transition-state theory on rev-vdW-DF2//r²SCAN+rVV10 gives dimethylbis(methylcyclopentadienyl)hafnium adsorbed on Si(100)-(2×1), with one H on each dimer atom (1.18 nm² cell) (remark: not checked against measurements; crowded by its periodic images) a 150 °C rate constant for desorption as the intact molecule, as log10(k/s⁻¹) of 12.0.

transition-state theory on rev-vdW-DF2//r²SCAN+rVV10 predicts that an inhibitor layer of butylphosphonic acid (bound by BuPO3H2 → BuPO3H2*) on TiN(111) with a full monolayer of O at the next-layer N lattice sites and 1/3 ML H bonded to O (lateral cell area 1.62 nm², 0.6 molecules per square nanometre) (remark: r2SCAN+rVV10 missed its lab check on layers' densities and losses) has a 150 °C rate constant for desorption as the intact molecule, as log10(k/s⁻¹) of 2.8, a 250 °C rate constant for desorption as the intact molecule, as log10(k/s⁻¹) of 6.1, a 350 °C rate constant for desorption as the intact molecule, as log10(k/s⁻¹) of 8.3 and a 450 °C rate constant for desorption as the intact molecule, as log10(k/s⁻¹) of 9.8.

transition-state theory on optB88-vdW//r²SCAN+rVV10 gives BCl3 adsorbed on (2×1)-reconstructed Si0.5Ge0.5(100) with each dimer atom capped by one Cl (lateral cell area: 1.22 nm²) (remark: not checked against measurements; one random arrangement of the alloy) a 150 °C rate constant for desorption as the intact molecule, as log10(k/s⁻¹) of 12.5.

transition-state theory on rev-vdW-DF2//r²SCAN+rVV10 predicts that MoO2Cl2 adsorbed on a full inhibitor layer of 3-hexyne (bound by hexyne → C6H9* + ½ H2; 3.3 per nm²) on bare Mo(110) (1.54 nm² cell) (remark: not checked against measurements; the adsorbed precursor is ionized, so this holds only at about one per cell; with estimated vibrations) has a 250 °C rate constant for desorption as the intact molecule, as log10(k/s⁻¹) of 12.4.

transition-state theory on rev-vdW-DF2//r²SCAN+rVV10 predicts that bis(2,4-dimethylpentadienyl)ruthenium adsorbed on a full inhibitor layer of acetylacetone (enol) (bound by Hacac → C5H7O2* + ½ H2; 2.5 per nm²) on Ru (0001), bare (lateral cell area: 1.57 nm²) (remark: not checked against measurements; with estimated vibrations) has a 150 °C rate constant for desorption as the intact molecule, as log10(k/s⁻¹) of 11.6.

transition-state theory on r²SCAN+rVV10 predicts that tricarbonyl(trimethylenemethane)ruthenium adsorbed on a full inhibitor layer of (dimethylamino)trimethylsilane (bound by SiMe3(NMe2) → SiC3H9* + C2H6N*; 1.3 per nm²) on clean C54-TiSi2(001) surface (lateral cell area: 1.57 nm²) (remark: not checked against measurements; the slab has a lower form; with estimated vibrations) has a 150 °C rate constant for desorption as the intact molecule, as log10(k/s⁻¹) of 11.8.

transition-state theory on HSE06-D3(BJ)//r²SCAN+rVV10 predicts that tetrakis(dimethylamido)hafnium adsorbed on a full inhibitor layer of acetic acid (bound by AcOH + OH* → C2H3O2* + H2O; 5.4 per nm²) on OH-terminated amorphous Al2O3 (7.2 OH nm⁻²) (lateral cell area: 1.11 nm²) (remark: not checked against measurements; one patch of a glass that a learned potential made; the reference layer relaxed to a lower form; the slab has a lower form; with estimated vibrations) has a 150 °C rate constant for desorption as the intact molecule, as log10(k/s⁻¹) of 12.7.

transition-state theory on rev-vdW-DF2//r²SCAN+rVV10 gives tetrakis(dimethylamido)titanium adsorbed on a full inhibitor layer of acetic acid (bound by AcOH + OH* → C2H3O2* + H2O; 3.4 per nm²) on amorphous SiO2 with 4.1 OH per nm² (1.45 nm² cell) (remark: not checked against measurements; one patch of a glass that a learned potential made; the slab has a lower form; with estimated vibrations) a 150 °C rate constant for desorption as the intact molecule, as log10(k/s⁻¹) of 12.8.

transition-state theory on rev-vdW-DF2//r²SCAN+rVV10 gives tetrakis(dimethylamido)hafnium adsorbed on a full inhibitor layer of hexamethyldisilazane (bound by SiMe3(NHSiMe3) + H* → SiC3H9* + SiC3H11N; 2.5 per nm²) on amorphous HfO2 with 6.7 OH per nm² (1.19 nm² cell) (remark: not checked against measurements; one patch of a glass that a learned potential made; with estimated vibrations) a 150 °C rate constant for desorption as the intact molecule, as log10(k/s⁻¹) of 12.3.

transition-state theory on r²SCAN+rVV10 gives trichloro(cyclopentadienyl)hafnium adsorbed on a full inhibitor layer of acetylacetone (enol) (bound by Hacac → C5H7O2* + ½ H2; 2.7 per nm²) on W (110), bare (lateral cell area: 1.48 nm²) (remark: not checked against measurements; with estimated vibrations) a 150 °C rate constant for desorption as the intact molecule, as log10(k/s⁻¹) of 12.3.

transition-state theory on HSE06-D3(BJ)//r²SCAN+rVV10 gives HfCl4 adsorbed on a full inhibitor layer of (dimethylamino)trimethylsilane (bound by SiMe3(NMe2) + H* → SiC3H9* + C2H7N; 3.9 per nm²) on OH-terminated amorphous Ta2O5 (4.7 OH nm⁻²) (lateral cell area: 1.27 nm²) (remark: not checked against measurements; one patch of a glass that a learned potential made; the slab has a lower form; with estimated vibrations) a 150 °C rate constant for desorption as the intact molecule, as log10(k/s⁻¹) of 11.0, a 250 °C rate constant for desorption as the intact molecule, as log10(k/s⁻¹) of 12.1 and a 350 °C rate constant for desorption as the intact molecule, as log10(k/s⁻¹) of 12.7.

transition-state theory on rev-vdW-DF2//r²SCAN+rVV10 predicts that MoO2Cl2 adsorbed on a full inhibitor layer of butanethiol (bound by BuSH + OH* → C4H9S* + H2O; 4.1 per nm²) on amorphous WO3, OH coverage 4.1 nm⁻² (native WOx model) (lateral cell area: 1.46 nm²) (remark: not checked against measurements; one patch of a glass that a learned potential made; with estimated vibrations) has a 250 °C rate constant for desorption as the intact molecule, as log10(k/s⁻¹) of 12.4.